Simulation summary

When Ca2IrRhGe4 (space group Amm2, No. 38) is calculated with r²SCAN+SOC, the DOS near E_F (about ±0.4 eV) is 0.397 states/eV per atom.